Calculated properties

Compound & Method & Remark & Bond dissociation energy at 0 K [eV] \\
\hline
the gas-phase dissociation ReO2F2 → ReOF2 + O & CCSD(T)//ωB97X-D3(BJ) & not checked against measurements; some of this molecule's thresholds have a large triples correction & 5.65 \\